formula; space group; case; functional; result
TiZrSi2(010) slab; #26; d_slab = 5.2 Å; DFT (PBE); "mean distance to the nearest neighbour 2.527 Å; distance between the film's outermost nuclei 4.247 Å; shortest distance between two atoms 2.407 Å"
alpha-quartz GeO2(0001) slab; #154; d_slab = 5.7 Å; DFT (PBEsol); "mean distance to the nearest neighbour 1.700 Å; distance between the film's outermost nuclei 4.826 Å; shortest distance between two atoms 1.631 Å"
NiPtTe2(10-10) slab; #164; d_slab = 14.5 Å; DFT (PBE); "mean distance to the nearest neighbour 2.687 Å; distance between the film's outermost nuclei 13.06 Å; shortest distance between two atoms 2.638 Å"
TiCu2; -; (001) film, about 9 Å thick (on the ordered crystal's own axes), with Ru for the outermost Cu; DFT (PBEsol); "mean distance to the nearest neighbour 2.487 Å; height between the outermost atoms 7.046 Å; distance from a replaced site to the nearest atom of the rest of the film 2.424 Å"